Computed values

## beta-Ga2O3 (C2/m), Li on Ga's site next to interstitial H, on the Ga site with 4 O neighbours at a mean 1.84 Å, net spin 2 μB at charge +1 and 1 μB at charge 0
DD-r²SCAN results
remark: from an extrapolated curve; such barriers missed their lab check, and real ones can be far lower
classical barrier for electron capture at charge state +1 (configuration-coordinate diagram): 0.80 eV

## w-aluminum nitride, platinum replacing aluminum, net spin 3 μB at charge 0 and 2 μB at charge -1
r2SCAN results
remark: from an extrapolated curve; such barriers missed their lab check, and real ones can be far lower
classical barrier for electron capture at charge state 0 (configuration-coordinate diagram): 1.79 eV